## CaCo4O8 [C2/m]
r2SCAN+U results
second-order elastic constant C$_{11}$: 258 GPa
second-order elastic constant C$_{12}$: 85.5 GPa
second-order elastic constant C$_{13}$: 198 GPa
second-order elastic constant C$_{22}$: 451 GPa
second-order elastic constant C$_{23}$: 117 GPa
second-order elastic constant C$_{33}$: 320 GPa

## FeCo$_7$ [P4/mmm]
r2SCAN meta-GGA results
closest Co–Co contact distance: 2.46 Å
NN Fe–Co separation: 2.49 Å

## Mn$_3$Co$_4$Ge [I4/mmm]
r2SCAN meta-GGA results
volume scaling exponent of the magnetic moment: 0.31
B: 206 GPa

## Fe(C$_3$H$_6$O)$_2$(SCN)$_2$ [P-1]
r2SCAN+rVV10 results
second-order elastic constant C$_{24}$: -1.0 GPa
second-order elastic constant C$_{25}$: -0.4 GPa
second-order elastic constant C$_{26}$: 1.2 GPa
second-order elastic constant C$_{34}$: -0.2 GPa
second-order elastic constant C$_{35}$: 1.9 GPa
second-order elastic constant C$_{36}$: -1.1 GPa

## Rh$_8$Pd [I4/mmm]
r2SCAN meta-GGA results
V$_{zz}$ at the Pd nucleus: -0.28 ×10²¹ V/m²
asymmetry parameter of the electric field gradient at Pd: 0.00
Pd quadrupolar coupling magnitude: 4.48 MHz
highest nuclear quadrupole resonance frequency of palladium: 1.34 MHz

## BaZnBe$_2$O$_4$ [P-62c]
r2SCAN meta-GGA results
electron effective mass in the ab plane: 0.48 m_e
conduction-band effective mass along c: 1.0 m_e

## LaPt$_2$Zn$_9$ [I4$_1$/amd]
r2SCAN meta-GGA results
interband contribution to ε$_2$ at 3 eV: 12
interband contribution to ε$_2$ at 5 eV: 6.4

## Na$_2$Ni$_2$PtO$_6$ [C2/m]
r2SCAN+U results
occupation n_3d per Ni atom: 8.1
centre of gravity of the occupied Ni 3d states with respect to the top of the valence band: -3.55 eV
occupation n_5d per Pt atom: 7.6
centre of gravity of the occupied Pt 5d states with respect to the top of the valence band: -3.77 eV
occupation n_2p per O atom: 5.0
centre of gravity of the occupied O 2p states with respect to the top of the valence band: -3.53 eV